Simulation summary

| crystal | symmetry | theory | result |
|---|---|---|---|
| triclinic NaPr(SeO4)2 | No. 2 | r²SCAN shifted to the HSE06 gap | RI at 589 nm (21° from the c axis) 1.73; 589 nm refractive index along an indicatrix axis inclined at 7° to b 1.73; refractive index at 589 nm in a direction 15° from the a axis 1.79 |
| monoclinic bismuth manganese selenide (Bi4MnSe7) | No. 12 | r²SCAN+rVV10 shifted to the HSE06 gap | index of refraction at 589 nm almost perpendicular to the ab-plane 4.61; refractive index at 589 nm in a direction 5° from the a axis 5.58; refractive index n along [010] at λ = 589 nm 6.05 |
| monoclinic Sc2Se2S | No. 12 | r²SCAN shifted to the HSE06 gap | RI at 589 nm (10° from the c axis) 3.08; refractive index at 589 nm in a direction 32° from the a axis 3.20; refractive index n along [010] at λ = 589 nm 3.24 |
| Rb3TaTe2S2 | Fmm2 | r²SCAN+rVV10 shifted to the HSE06 gap | refractive index for 589 nm light polarised parallel to the a-axis 2.19; refractive index n along [010] at λ = 589 nm 2.47; refractive index along the c axis at 589 nm 2.27 |